DFT results

bare diamond(100), with symmetric dimers (2×1), Cl atom (in CH2AlCl; bonded to Al) of reacted AlMe2Cl (split into CH2AlCl (on C), CH3 (on C) and H (on C)), coverage 0.99 per nm² by r2SCAN+rVV10 (remark: other products may be lower) → d_Cl-Al 2.08 Å, height relative to the topmost heavy atom of the surface before adsorption 3.5 Å
bare Co(0001), Cl atom (in AlCl2; bonded to Al, and to 3 Co of the surface) of the adsorbed product of the step AlCl3 → AlCl2* + Cl*, coverage 1.19 per nm² by r2SCAN+rVV10 (remark: the product may have lower forms) → d_Cl-Al 2.39 Å, smallest r(Cl–Co) to a substrate atom 2.49 Å, length of the longest bond from chlorine to surface cobalt 2.60 Å, height relative to the topmost heavy atom of the surface before adsorption 2.1 Å